Calculated properties

[DFT-HSE06] tetragonal Cs4TlCl5 in I4, tetragonal, (110) slab, 7.6 Å thick film: surface energy σ = 0.2 J m-2